compound & symmetry & functional & bulk modulus [GPa] \\
\hline
GeTe₂ & #122 & r²SCAN+rVV10 & 16 \\
2H-NbTe₂ & - & r²SCAN+rVV10 & 33 \\
Y₄SiTe₄ & #87 & r2SCAN meta-GGA & 40 \\
Cu4Ti3O8 & R-3m & r2SCAN meta-GGA & 145 \\
Ti₂B₃ & #63 & r2SCAN meta-GGA & 240 \\
Sr3GeSi2O9 & C2/c & r²SCAN+rVV10 & 80 \\
Ba₂LuZrHO₅ & #26 & r2SCAN meta-GGA & 121 \\
Mg₂CdTeSe₂ & #44 & r²SCAN+rVV10 & 47 \\